{"compound": "dissociation of TiI4* into TiI3* and I* on the Si-terminated C54 TiSi2(111) surface precovered with 10.3 Cl atoms/nm²", "system": "A = 1.36 nm²", "method": "rev-vdW-DF2", "remark": "the layer has a lower arrangement that the search missed; the surface itself rearranges; counts from the reactant's rearranged layer; the top may be too high, as its layer is in a higher form than the reactant's; may include a further rebuilding of the surface", "r(Ti···I) of the scissile bond in the transition structure [Å]": 3.00, "magnitude of the imaginary frequency at the transition state in the rigid-slab approximation [cm^-1]": 22, "net Bader charge of the adsorbate at the transition state [e]": 0.22, "ZPE correction to the forward barrier [eV]": -0.01}
{"compound": "the reaction Ti(NH2)I4* → Ti(NH2)I3* + I* on N/Ti-terminated TiN(100)", "method": "rev-vdW-DF2", "r(Ti···I) of the scissile bond in the transition structure [Å]": 4.09, "magnitude of the imaginary frequency at the transition state in the rigid-slab approximation [cm^-1]": 13, "net Bader charge of the adsorbate at the transition state [e]": -0.98, "ZPE correction to the forward barrier [eV]": -0.01}